formula, symmetry, functional, volume [A^3/atom]
cubic AuAgZnIn, F-43m, DFT-HSE06, 17.9
cubic PdSi2, Fm-3m, HSE12+SOC, 15.7